At the HSE06 hybrid DFT level, interstitial silicon (Si_i) in tetragonal InAlP2 (No. 115) shows a d_NN(Si–P) at q = +3 of 2.30 angstrom, a d_NN(Si–P) at q = +2 of 2.35 angstrom, a d_NN(Si–P) at q = 0 of 2.26 angstrom, a d_NN(Si–P) at q = -1 of 2.25 angstrom and a d_NN(Si–P) at q = -2 of 2.26 angstrom.